{"formula": "L21 ScCo2Sn", "xc": "r2SCAN", "logarithmic volume derivative of the magnetic moment": 1.52, "bulk modulus (K) [GPa]": 126}
{"formula": "ZrTi5", "sg": "P-62m, #189", "xc": "r2SCAN", "volume per atom [Å³ per atom]": 18.4}
{"formula": "Ca2Ir2In3", "sg": "C2/m", "xc": "r2SCAN", "hyperbolic bandwidth [eV]": 0.00, "average interband ε₂ between 800 and 2500 nm": 30}
{"formula": "Na6BeO4", "sg": "P6_3mc, #186", "xc": "r²SCAN+SOC", "magnitude of the valence-band spin splitting [meV]": 0.00, "SOC-induced conduction-band spin splitting [meV]": 0.00}
{"formula": "Ti3CoRh2", "sg": "P4/mmm, #123", "xc": "r2SCAN", "unscreened plasma frequency [eV]": 3.99, "Fermi-surface rms average of v_F [×10⁵ m/s]": 3.08, "ρ_0 × λ [×10⁻¹⁶ Ω m²]": 10.2, "smallest intraband plasma frequency [eV]": 2.67, "highest plasma frequency ω_p in any direction [eV]": 4.50, "electrical resistivity times electron mean free path (ρ·λ) for transport along the best axis [×10⁻¹⁶ Ω m²]": 7.86}
{"formula": "Y2PdGe", "sg": "P2_1/m, #11", "xc": "r2SCAN", "44 component of the elastic stiffness tensor in Voigt notation [GPa]": 58.6, "55 component of the elastic stiffness tensor in Voigt notation [GPa]": 37.4, "66 component of the elastic stiffness tensor in Voigt notation [GPa]": 62.5, "15 component of the elastic stiffness tensor in Voigt notation [GPa]": 9.3, "25 component of the elastic stiffness tensor in Voigt notation [GPa]": -3.9, "35 component of the elastic stiffness tensor in Voigt notation [GPa]": -9.4}
{"formula": "CsLa2CuSeS3", "sg": "Cmcm, #63", "xc": "r²SCAN+rVV10", "formation energy [eV atom⁻¹]": -1.93}
{"formula": "C17H14Cl2O4", "sg": "P-1, #2", "xc": "HSE06", "calculated lowest direct bandgap [eV]": 5.04, "calculated electronic band gap E_g with SOC included [eV]": 5.00}